| compound | symmetry | case | theory | result | measured |
|---|---|---|---|---|---|
| Mg4ZnHgAs4 | P3m1, No. 156 | -3% uniaxial strain along [0001] | hybrid DFT (HSE06) | calculated smallest direct gap 0.837 eV; median energy of the optical transitions 4.048 eV; energy relative to the unstrained cell 5.807 meV/atom; uniaxial stress, positive in tension -2.873 GPa | - |
| Ga2S2Te | I41md | -3% biaxial strain in the (110) plane | DFT (PBEsol) | calculated smallest direct gap 1.871 eV | - |
| AuS2Cl | C2221 | +1% uniaxial strain along [100] | HSE06+D3 | calculated smallest direct gap 1.895 eV; median energy of the optical transitions 3.223 eV; energy relative to the unstrained cell 0.779 meV/atom; uniaxial stress, positive in tension 1.037 GPa | - |
| Rb2Na3Br5 | C2/m, No. 12 | +1% uniaxial strain along [001] | EV93 | calculated smallest direct gap 4.814 eV | - |
| MgZn5Se2Te4 | P3m1 | on the lattice of MgCd5Se2Te4 | rev-vdW-DF2 | calculated smallest direct gap 0.306 eV | - |
| CdSe | I-43m | - | DFT (r2SCAN) | calculated smallest direct gap 1.492 eV | CdSe (P63mc): band gap = 1.75 eV (n-type) |
| GaAlPAs | Pmm2, No. 25 | - | evGW0@r²SCAN | calculated smallest direct gap 2.270 eV | - |
| Cs2RbKCd4P4 | C2/m | - | HSE12s | calculated smallest direct gap 0.988 eV | - |